GaN$_3$ (No. 215)
functional: an independent-particle absorption spectrum (r2SCAN, shifted to HSE06's gap)
calculated absorption onset relative to the band gap: 0.01 eV
Δn at 589 nm: 0.000
refractive index at 589 nm: 1.32